## CaMnSi (P4/nmm), (100) surface, 3.9 Å film
LDA results
remark: doubtful: it includes the strain energy of another functional's geometry
γ_surf: 1.52 J/m2

## HfWN (P31m), B substituting for N (site 2 of 2), 1 in 9
WC results
remark: doubtful: it includes the strain energy of another functional's geometry
substitutional energy: 2.22 eV

## (11-20)-oriented Ga2NP surface (P3m1), 7.0 Å thick film
r2SCAN results
remark: doubtful: it includes the strain energy of another functional's geometry
γ_surf: 0.43 J/m2

## SnPbSTe (R3m), Ga_Pb, 25% Ga doping
B3LYP results
remark: doubtful
total spin moment ms of the cell: 0.000 μ_B
largest single-site spin moment (m_max): 0.000 μ_B

## ordered Ge0.5Si2.5N4 (R-3m), Ce_Si (4-fold site), site fraction 1/20
PBE results
remark: doubtful
substitutional energy: 1.68 eV

## Sb2S3 (P-3m1), free-standing 2D crystal, layer count 1
r2SCAN+D4 results
IP: 5.96 eV

## zinc-blende InAs, neutral Vac_In, 32-atom supercell, As-rich conditions
PBE+D3 results
E_form: 2.90 eV

## Pb2O3 (Cmcm), (010) surface, 16.6 Å film
vdW-DF2 results
IP: 5.34 eV

## WTaS4 (Pmma)
optB88-vdW results
density of states N(E) averaged over approximately EF ± 0.4 eV: 0.406 states/eV per atom

## (110)-oriented half-Heusler CoTiSb surface, 12.5 Å thick film
PBE results
γ_surf: 1.73 J/m2

## Sn4CdZnMg2O12 (Pm)
PBE results
ρ_calc: 6.306 g cm⁻³
mean nearest-neighbour (NN) spacing: 2.067 angstrom
a-axis lattice constant: 5.402 angstrom
length of lattice vector b: 7.928 angstrom
unit cell dimension c: 5.493 angstrom
interaxial angle β in the conventional cell: 90.61 degrees

## CdZn3Mg2O6 (Cm)
SevenNet-l3i5 (machine-learned potential) results
arithmetic mean of the Voigt and Reuss shear moduli: 36.73 GPa
VRH-averaged elastic modulus E: 99.72 GPa
largest normal-mode wavenumber at the simulation cell's Brillouin-zone center: 549.8 1/cm
mixing energy relative to MgZn2O3 and MgCd2O3 in the Cm structure: 7.780 meV/atom

## Ga2AlNAs2 (Imm2), Sn substituting for Ga (next to 4 As), 1 in 10
r2SCAN+D3(BJ) results
theoretical electronic gap between occupied and empty levels: 0.000 eV

## (11-20)-oriented ordered Ta0.5Nb0.5P surface (P-6m2), 8.3 Å thick film
r2SCAN results
remark: doubtful
density of states N(E) averaged over approximately EF ± 0.2 eV: 0.422 states/eV per atom

## Ga5InN6 (R3), neutral Vac_Ga (site 2 of 3), 24-atom supercell
SCAN results
total spin moment ms of the cell: 3 μ_B
largest single-site spin moment (m_max): 0.554 μ_B

## Hf2TeSeS2, sheet
HSEsol results
theoretical electronic band gap: 1.08 eV

## (0001)-oriented TiGe surface (P63/mmc), 7.6 Å thick film
LDA results
γ_surf: 1.52 J/m2

## (010)-oriented Al3Ir surface (C2/m), 8.7 Å thick film
PBEsol results
γ_surf: 1.69 J/m2

## theta-TaN (P-6m2)
r2SCAN+D3(BJ)-ATM+SOC results
density of states N(E) averaged over approximately EF ± 0.4 eV: 0.033 states/eV per atom

## rutile-type SiO2, neutral Vac_Si, +1.2% biaxial (001) strain, 24-atom supercell, Si-rich conditions
PBE results
E_form: 13.38 eV

## NbW2C2N (P3m1), S substituting for N, 1 in 4
PBE results
remark: doubtful: it includes the strain energy of another functional's geometry
substitutional energy: 1.86 eV

## Si3C (P-4m2), neutral Si vacancy (next to 2 C), 32-atom cell, Si-rich
BLYP results
remark: doubtful: it includes the strain energy of another functional's geometry
E_form: 0.38 eV

## (110)-oriented Sc2YN3 surface (I4/mmm), 6.9 Å thick film
PBE results
remark: doubtful: the gap is so narrow that the bands may be crossed or inverted
theoretical electronic band gap: 0.12 eV

## Sc2Sb2SeTe5 (Cm)
PBEsol results
a-axis lattice constant: 14.54 angstrom
length of lattice vector b: 3.995 angstrom
unit cell dimension c: 9.301 angstrom